First-principles data

ωB97X-D3(BJ) gives the post-reaction complex for the gas-phase ligand metathesis TaF5 + SiCl(CH3)3 → TaClF4 + SiF(CH3)3 (singlet) a d(Ta–F) for the bond broken by the reaction of 2.21 Å, a bond order (Mayer) of the Ta–F bond broken on going from reactants to products of 0.28, a d(Si–Cl) for the bond broken by the reaction of 4.15 Å, a bond order (Mayer) of the Si–Cl bond broken on going from reactants to products of 0.00, a Ta-Cl bond distance (bond that forms during the reaction) of 2.33 Å and a bond order (Mayer) of the Ta–Cl bond formed on going from reactants to products of 1.08.
ωB97X-D3(BJ) gives the transition state of the gas-phase protolysis TaCl2F3 + HCl → TaCl3F2 + HF (singlet path) an interatomic distance R(Ta-F) of the cleaving bond of 2.08 Å, a Ta-F Mayer bond order (breaking bond) of 0.55, an interatomic distance R(H-Cl) of the cleaving bond of 1.51 Å, a H-Cl Mayer bond order (breaking bond) of 0.55, an interatomic distance R(Ta-Cl) of the incipient bond of 2.58 Å and a Mayer bond order of the forming Ta-Cl bond of 0.54.